Computed values

MgReS4 (magnesium rhenium sulfide) (P2/m) (same cell size and shape as MnReS4) was studied in PBEsol, where its calculated band-gap energy equals 0.00 eV.
Within r2SCAN, HfZrWC (hafnium zirconium tungsten carbide) (P-6m2) (-2% uniaxial strain parallel to [0001]) is found to have a lattice parameter a of 3.142 Å, a lattice constant c of 15.16 Å, a volumetric mass density of 11.93 g/cm³, an average nearest-neighbor distance of 2.409 Å, a minimum first-shell distance around Zr of 3.057 Å and a longest center-to-vertex distance in the Zr coordination polyhedron of 3.209 Å.
Within PBEsol, HfTiN2 (C2) (+2.4% biaxial strain in the (001) plane) is found to have a lattice parameter a of 5.485 Å, a lattice parameter b of 9.500 Å, a lattice constant c of 5.277 Å, a volumetric mass density of 9.817 g/cm³, an average nearest-neighbor distance of 2.169 Å and a minimum first-shell distance around Hf of 2.191 Å.
K2NiF4-type Ba2PbO4 was studied in HSE06@PBE, where its calculated minimum direct band gap equals 2.883 eV.
CdHgBe2S4 (cadmium mercury beryllium sulfide) (P3m1) was studied in PET-OMat-S (machine-learned potential), where its elastic constant C44 equals 25.33 GPa.
Within GFN1-xTB (tight binding), wurtzite BeTe (P63mc) (biaxially strained by -1.5% in the (0001) plane) is found to have a strain energy of 6.614 meV atom⁻¹ and a mean biaxial stress (tension positive) of -3.384 GPa.
Within r2SCAN, intermetallic NbTa5IrPt (Pmm2) (biaxially strained by +1% in the (100) plane) is found to have a longest center-to-vertex distance in the Ta coordination polyhedron of 3.187 Å and an ε_zz (z normal to the (100) plane) of -0.538 %.
As measured, unstrained Sb (alpha (grey), rhombohedral, R-3m) has a density of 6.68 g/cm³ (298 K). As measured, unstrained Sb (trigonal, R-3m) has a = 4.31 Å. Within PBE, gray antimony (Sb) (biaxially strained by -1% in the (0001) plane) is found to have a lattice parameter a of 4.335 Å, a lattice constant c of 11.62 Å, a volumetric mass density of 6.415 g/cm³, an average nearest-neighbor distance of 2.942 Å, a minimum first-shell distance around Sb of 2.942 Å and a longest center-to-vertex distance in the Sb coordination polyhedron of 2.942 Å.
As measured, Pt (Fm-3m) has a bulk modulus of 280 GPa (isothermal). face-centered cubic Pt was studied in PBE, where its bulk modulus equals 253 GPa.
WCu (P4/mmm) (-2% biaxial strain in the (001) plane) was studied in PBE (remark: doubtful), where its strain energy equals 10.44 meV atom⁻¹ and its mean biaxial stress (tension positive) equals -5.912 GPa.
Within PBEsol, Sc4AlInN6 (scandium aluminum indium nitride) (C2/m) (-1% uniaxial strain parallel to [010]) is found to have a lattice parameter a of 5.481 Å, a lattice parameter b of 9.275 Å, a lattice constant c of 5.472 Å, a volumetric mass density of 5.143 g/cm³, an average nearest-neighbor distance of 2.155 Å and a minimum first-shell distance around N of 2.076 Å.
Bi1 K2 O6 Sb1 (Fm-3m) (under 9 GPa) was studied in PW91 (remark: doubtful), where its N(E) within ~0.2 eV of E_F equals 0.251 states/eV per atom.